{"formula": "B1-phase GaN with Zn occupying 8.33% and Ta occupying 4.17% of cation sites", "case": "cell and ions relaxed to zero stress, single Ga42Zn4Ta2N48 SQS cell", "xc": "HSE06 on r2SCAN+rVV10 geometries", "remark": "this method missed its lab check", "calculated E_gap (counting any defect levels) [eV]": 2.0}
{"formula": "Ba-doped m-Hf0.5Zr0.5O2 (P21/c), 6.25 cat% Ba, with 3.12% compensating O vacancies", "case": "cell and ions relaxed to zero stress, single Hf15Zr15Ba2O62 SQS cell", "xc": "HSE06 on r2SCAN+rVV10 geometries", "remark": "not checked against measurements", "calculated E_gap (counting any defect levels) [eV]": 5.4}
{"formula": "B-substituted wurtzite GaN (12.5% cation-site substitution)", "case": "zero stress, single Ga42B6N48 SQS, homogeneous polarization switching via the nonpolar h-BN-like phase", "xc": "HSE06 on r2SCAN+rVV10 geometries", "calculated E_gap (at the transition state) [eV]": 3.2}
{"formula": "Sc-doped m-HfO2 (P21/c), 12.5 cat% Sc, with 3.12% compensating O vacancies", "case": "in-plane lattice fixed to the polar phase's (001) plane at +2% biaxial strain, most stable orientation of this phase, one Hf28Sc4O62 special quasirandom structure", "xc": "DFT (PBEsol)", "remark": "not checked against measurements", "calculated E_gap (counting any defect levels) [eV]": 3.5}